DFT results

a-InGaZnO₄ (cooling rate 3 K/ps), O atom (bonded to 1 In, 1 Ga and 2 Zn at 1.83 to 2.17 Å), defect-free, melt-quenched sample 2 | HSE06 on r2SCAN geometries (remark: such values missed their lab check; a learned potential made the glass) | quadrupole coupling C_Q of ¹⁷O 3.46 MHz